Task: estimate the HSE06 hybrid DFT result for Li on Hf's site in monoclinic HfO2 in P21/c (net spin 2 μB at charge +1 and 1 μB at charge 0) (remark: the same atoms are lower as another defect).
Answer: mass-weighted displacement ΔQ between the charge states (+1/0) 2.82 amu^½ Å and largest displacement of an atom between the charge states (+1/0) 0.41 Å

Q: What does DD-r2SCAN give for the Sn_Si–S_Si complex in Si (net spin 0 μB at charge +2 and 1 μB at charge +1)?
A: The mass-weighted displacement ΔQ between the charge states (+2/+1) is 0.79 amu^½ Å and the largest displacement of an atom between the charge states (+2/+1) is 0.04 Å.